Calculated properties

AlI3 adsorbed on Al/Cu-terminated θ-CuAl2(101) was studied in r²SCAN+rVV10//rev-vdW-DF2 (remark: the same calculation in rev-vdW-DF2 missed its lab check), where its ΔE_ads (negative for stable adsorption) equals -2.15 eV and its formation energy, ΔE_form, using solid Al, HI gas and H2 gas as references equals -4.99 eV. N2O on CH3/Ru(0001) at a precoverage of 5.9 CH3/nm² (1.02 nm² cell) was studied in rev-vdW-DF2 (remark: this method missed its lab check on clean surfaces), where its ΔE_ads (negative for stable adsorption) equals -1.13 eV. Within rev-vdW-DF2, AlH3(N(CH3)3) adsorbed on Al/Rh-terminated RhAl(110) precovered with 15.8 Rh per nm² (1.01 nm² cell) (remark: this method missed its lab check on clean surfaces; an adsorbed state may be short-lived; it may split as it lands) is found to have a ΔE_ads (negative for stable adsorption) of -3.72 eV. CH3CH(CH3)OH adsorbed on Rh(111) precovered with 1.9 (MeCp) per nm² (1.57 nm² cell) was studied in r²SCAN+rVV10//rev-vdW-DF2 (remark: the same calculation in rev-vdW-DF2 missed its lab check on clean surfaces; the slab's lower magnetic state isn't used), where its ΔE_ads (negative for stable adsorption) equals -0.85 eV. Within optB88-vdW//rev-vdW-DF2, Al(N(CH3)2)2(EtCp) adsorbed on Al-terminated Ni2Al3(10-11) (remark: the same calculation in rev-vdW-DF2 missed its lab check; an adsorbate's ring lies on the surface, and has nearly left its metal) is found to have a ΔE_ads (negative for stable adsorption) of -3.48 eV and a formation energy relative to Al(s), CH4(g), NH3(g) and H2(g) of 6.51 eV. Within r²SCAN+rVV10, aniline adsorbed on Ge(111), with one Cl on each top Ge atom (coverage 0.80 per nm², intact) (remark: not checked against measurements) is found to have a binding energy to the surface (negative if bound) of -0.41 eV. adsorbed (CH3)3CNH2 on the iridium (111) surface already bearing 1.9 methylcyclopentadienyl groups per square nanometer (1.61 nm² cell) was studied in r²SCAN+rVV10//rev-vdW-DF2 (remark: the same calculation in rev-vdW-DF2 missed its lab check on clean surfaces), where its ΔE_ads (negative for stable adsorption) equals -1.52 eV. CH3CH2CH2CH3 adsorbed on the Al/Cu-terminated (001) surface of η2-CuAl, indexed with b < c < a was studied in RPBE//rev-vdW-DF2 (remark: the same calculation in rev-vdW-DF2 missed its lab check), where its ΔE_ads (negative for stable adsorption) equals 0.19 eV and its energy of formation from CH4(g) and H2(g) equals 2.58 eV. Within rev-vdW-DF2//r²SCAN+rVV10, CF4 adsorbed on hydroxylated bixbyite In2O3(111), with 3.4 bridging OH per nm² (coverage 0.56 per nm², intact) (remark: not checked against measurements) is found to have a binding energy to the surface (negative if bound) of -0.19 eV. Ti(N(CH3)2)2Cl2 adsorbed on Si-terminated C54-TiSi2(111) precovered with 17.6 Ti per nm² (1.36 nm² cell) was studied in optB88-vdW//rev-vdW-DF2 (remark: the same calculation in rev-vdW-DF2 missed its lab check on clean surfaces; the program warned about an electronic state; an adsorbed state may be short-lived; it may split as it lands), where its ΔE_ads (negative for stable adsorption) equals -4.69 eV and its ΔΔE_ads vs. clean surface (positive = weaker binding) equals -2.87 eV. ZnEt2 adsorbed on fluorinated monoclinic ZrO2(001), with 7.5 bridging F per nm² (coverage 0.93 per nm², intact) was studied in rev-vdW-DF2//r²SCAN+rVV10 (remark: not checked against measurements), where its binding energy to the surface (negative if bound) equals -0.84 eV. CoCp2 adsorbed on bare bixbyite Y2O3(111) (coverage 0.52 per nm², intact) was studied in rev-vdW-DF2//r²SCAN+rVV10 (remark: not checked against measurements; partly dissociated, with a bond stretched by over 18%), where its binding energy to the surface (negative if bound) equals -0.91 eV.